With r2SCAN, we obtain for SnAl2S4 (space group I422) an electron effective mass of 0.31 electron masses. Calculations on MnHgBr4 (space group R-3m) with r2SCAN+U+rVV10 yield an electron effective mass of 0.50 electron masses. Calculations on SnZnLa2O6 (space group R-3) with r2SCAN yield an electron effective mass of 0.56 electron masses. Calculations on PtMnBr6 (space group R-3) with r2SCAN+U+rVV10 yield an electron effective mass of 2.24 electron masses. Calculations on Mn2ZnAs2 (space group P2/m) with r2SCAN yield an electron effective mass of 0.56 electron masses. Calculations on SnBr2 (space group Pnma) with r2SCAN+rVV10 yield an electron effective mass of 0.68 electron masses. With r2SCAN+rVV10, we obtain for Hg2GeSe4 (space group Pc) an electron effective mass of 0.11 electron masses. Calculations on Na2SrTa2O7 (space group I4/mmm) with r2SCAN yield an electron effective mass of 0.47 electron masses. Calculations on ZrCu2SeS2 (space group Pmma) with r2SCAN yield an electron effective mass of 0.47 electron masses. With r2SCAN+rVV10, we obtain for ScCuSrTe3 (space group Cmcm) an electron effective mass of 0.64 electron masses. Calculations on Ga2AsS2 (space group P-3m1) with r2SCAN+rVV10 yield an electron effective mass of 0.45 electron masses. With r2SCAN, we obtain for layered perovskite TiLaNaO4 an electron effective mass of 0.92 electron masses. Calculations on VCuK2Se4 (space group Fddd) with r2SCAN yield an electron effective mass of 2.36 electron masses. With r2SCAN+rVV10, we obtain for Ca3MgSi2 (space group P21/m) an electron effective mass of 0.24 electron masses. Calculations on CdZnSi2O6 (space group C2/c) with r2SCAN yield an electron effective mass of 0.41 electron masses. With r2SCAN, we obtain for ordered Sr1.25Ca0.75Si (space group Pm) an electron effective mass of 0.27 electron masses.